According to GGA-PBE, alpha-Tl (+0.5% equibiaxial strain in (0001)) has a lattice constant a of 3.635 Å and a longest distance from Tl to its first shell of neighbours of 3.635 Å. As measured, unstrained Tl (hexagonal, P63/mmc) has a = 3.46, c = 5.53 Å.